First-principles data

Formula & Symmetry & Case & Theory & Result \\
\hline
MgZn$_3$Se$_4$ & P$\bar{4}$3m, No. 215 & hole transport & HSE06+SOC & Seebeck coefficient S at T = 600 K and doping concentration 1e+18 cm⁻³ 621 uV/K; Seebeck coefficient S at T = 600 K and doping concentration 1e+19 cm⁻³ 423 uV/K; Seebeck coefficient S at T = 600 K and doping concentration 1e+20 cm⁻³ 234 uV/K; Seebeck coefficient S at T = 600 K and doping concentration 1e+21 cm⁻³ 95 uV/K \\
Cd$_4$ZnTe$_5$ & R3m, No. 160 & - & r²SCAN+rVV10 & rms vibrational amplitude of cadmium along a single axis at T = 298 K 0.158 Å; rms vibrational amplitude of zinc along a single axis at T = 298 K 0.141 Å; rms vibrational amplitude of tellurium along a single axis at T = 298 K 0.133 Å \\